First-principles data

Q: What does HSE06 on r2SCAN geometries give for a Ga atom (bonded to 4 O at 1.82 to 1.86 Å) in amorphous InGaZnO4 (cooled at 3 K/ps) (defect-free, quenched sample 5) (remark: such values missed their lab check; a learned potential made the glass)?
A: The ⁷¹Ga NMR quadrupolar coupling parameter C_Q is 5.9 MHz.